| compound | space group | theory | net magnetic moment μ [μB per atom] |
|---|---|---|---|
| MoP4 | #15 | r2SCAN meta-GGA | 0.00 |
| HBO2 | #33 | r2SCAN meta-GGA | 0.00 |
| Pd2Cu2Zn3Sn2 | R-3m | DFT (PBEsol) | 0.00 |
| GaNbO4 | C2/m | r²SCAN+rVV10 | 0.00 |
| Tl4CaI2Br4 | P4/mnc | r²SCAN+rVV10 | 0.00 |
| MgP | #225 | r2SCAN meta-GGA | 0.00 |
| TlTaO2I2 | #123 | r²SCAN+rVV10 | 0.00 |
| NaLi2Au | #225 | r2SCAN meta-GGA | 0.00 |
| CsMoO2F3 | #74 | HSE06 hybrid DFT | 0.00 |
| KZnBi | #194 | r²SCAN+rVV10 | 0.00 |
| Na2AlBS4 | #15 | r²SCAN+rVV10 | 0.00 |
| Ta2ReTc | #123 | r2SCAN meta-GGA | 0.00 |